crystal	system	method	remark	In 1s binding energy shift in the initial-state approximation, relative to the In mean in the pristine film [eV]	initial-state In 1s core-level binding energy shift relative to the same atom in the defect-free structure [eV]
a-In-Zn-O (cation ratio In:Zn = 2:1)	In atom (with a share of the trapped electrons; neighbours O at 2.04, 2.19 and 2.51 Å; nearest metal In at 2.88 Å; 2.97 Å from the defect) at an O vacancy holding one H (charge -1; as H on metal; the missing O was bonded to 3 In; nearest metals In at 1.8 Å, In at 2.0 Å, In at 3.0 Å, In at 3.5 Å and Zn at 3.5 Å)	DFT-r2SCAN	not checked against measurements; a learned potential made the glass; it may ionize in a larger cell; metals trap two of the electrons, and in HSE06 such forms are almost never as stable as charge +1; includes a lasting rearrangement of the glass; without the cell's charged background, about 0.2 eV higher per unit of positive charge; with the core hole its sign may differ	0.30	0.45